Within DFT-r2SCAN, orthorhombic PdCa (Pnma, orthorhombic) is found to have a stiffness coefficient c44 of 33.2 GPa, a stiffness coefficient c55 of 20.2 GPa and a stiffness coefficient c66 of 30.0 GPa.